DFT results

We ran HISS on a (110)-oriented Mg4Sc3Ag surface in #123 (slab thickness = 9.8 Å) and found that its workfunction is 3.83 eV. We ran DFT-PBEsol on a (101)-oriented Rh4CoAl5 surface in #123 (slab thickness = 11.6 Å) and found that its workfunction is 3.98 eV. We ran DFT-PBEsol on a (110)-oriented Rh4PtGa5 surface in #123 (slab thickness = 8.3 Å) and found that its workfunction is 4.86 eV. When a (10-10)-oriented slab of Mg5Cu (~9 Å thick ({11-20} of the parent hexagonal lattice), outermost Mg replaced by In) is calculated with sX-LDA (remark: doubtful), the workfunction is 4.20 eV.